Computed values

At the PBEsol level, Ca2ZnWO6 [R3] shows a bulk modulus of 129 GPa.

At the optB86b-vdW level, Al3Ni3Si [R-3m, rhombohedral] shows a calculated band gap of 0.0 eV.

According to SCAN+rVV10, face-centered cubic Ar (ε_biax = +0.8% in the (111) plane) (remark: doubtful) has a hole mass (harmonic mean over directions) of 2.382 m_e.

At the r²SCAN level, GeMn [P6/mmm, hexagonal] shows a magnetic moment of 1.1 μB/atom. Measurements on GeMn (B20, P213) find a saturation moment per atom of 0.95 μB (in a saturating field, 5 K, approximate; field-induced technical saturation above about 13 T, helimagnet, magnetization curves).

At the LDA level, Ni3Ag3Ga2 [Pmmm] shows a density of states within about 0.2 eV of the Fermi level of 0.443 states/eV per atom.

According to r²SCAN, MnPd3Zn4 [P4/mmm, tetragonal] (ε_biax = +2% in the (001) plane) has a density of states within about 0.2 eV of the Fermi level of 0.415 states/eV per atom, a spin polarisation near the Fermi level of -26.84 % and a largest spin moment on one atom of 3.601 μB.

According to PBEsol, MnFe6Co [P4/mmm] (-1.5% uniaxial strain along [001]) has a mean transverse strain of 0.536 %.

At the TASK level, Cd3MnS3Se [Amm2] (-1% biaxial strain in the (001) plane) shows a calculated band gap of 2.1 eV.

According to HSE06, AlB2-type B2Cr (ε_biax = -1% in the (0001) plane) has a magnetic moment of 0.8 μB/atom.

At the SevenNet-l3i5+D3(BJ) (machine-learned potential) level, C4H16Cl4FeN2 [P2_1/c, monoclinic] (at p = 1.5 GPa) (remark: without LO-TO splitting) shows a highest zone-center phonon of 3206 cm-1.

At the AM05 level, InMnNiRh [Pmmm, orthorhombic] shows a calculated band gap of 0.0 eV.

At the r²SCAN level, Hf2O7PbZr [P2_1/m, monoclinic] shows a volume of 15 Å³/atom.